Simulation summary

Formula  System  Functional  Remark  Energy of the initial state relative to the neutral site alone and NH3 in the gas [eV]  Energy of the transition state relative to the neutral site alone and NH3 in the gas [eV]  Energy of the final state relative to the neutral site alone and NH3 in the gas [eV]
near-interface Hf-O bond (regular, non-defective) in the HfO$_{2}$/Si(001) stack  1.7 Å into the amorphous HfO2 from interface 1, the upper (001) face of Si against HfO2, total charge 0, reaction: Hf-O + NH3 → Hf-NH2 + H-O  HISS  one path at one site in one model; the bonds that change differ from those named; not checked against measurements  1.16  2.65  2.22
regular Si-O bond near the interface of SiO$_{2}$-covered Si$_{0.75}$Ge$_{0.25}$(001) strained to the Si lattice constant  0.8 Å into the amorphous SiO2 from interface 1, total charge 0, reaction: Si-O + NH3 → Si-NH2 + H-O  DFT (r2SCAN)  one path at one site in one model; may include a change elsewhere in the stack; not checked against measurements  0.34  2.66  2.27